Q: What does HSE06 ΔSCF on r2SCAN geometries give for the Sn_Ga–S_As pair in zinc-blende gallium arsenide (charge 0, atom: Sn with 3 As at 2.68 to 2.69 Å and 1 S at 3.13 Å, part of the defect) (remark: such values missed their lab check, which had only other elements; one k-point can split like atoms by about 0.3 eV)?
A: The core-level Sn 3d binding-energy shift (relative to Sn on Ga's site at charge +1) is -1.32 eV.

Task: estimate the HSE06 ΔSCF on r2SCAN geometries result for the v_O–Sn_Hf pair in monoclinic hafnium oxide (charge -2, on the O site with 3 Hf at 2.04 to 2.14 Å, atom: Sn with 4 O at 2.16 to 2.60 Å, part of the defect) (remark: such values missed their lab check, which had only other elements).
Answer: core-level Sn 3d binding-energy shift (relative to Sn on Hf's site at charge 0) -3.14 eV

Task: estimate the HSE06 ΔSCF on r2SCAN geometries result for Sn_Zn in zinc-blende ZnSe (charge +2, atom: Sn with 4 Se at 2.56 Å, part of the defect) (remark: such values missed their lab check, which had only other elements).
Answer: core-level Sn 3d binding-energy shift (relative to Sn on Zn's site at charge 0) 2.19 eV

Q: What does HSE06 ΔSCF on r2SCAN geometries give for the Sn_Ga–Ca_Ga pair in beta-gallium oxide in C2/m (charge 0, on the Ga site with 6 O at 1.94 to 2.07 Å, atom: Sn with 6 O at 2.02 to 2.12 Å, part of the defect) (remark: such values missed their lab check, which had only other elements)?
A: The core-level Sn 3d binding-energy shift (relative to Sn on Ga's site at charge +1) is -0.42 eV.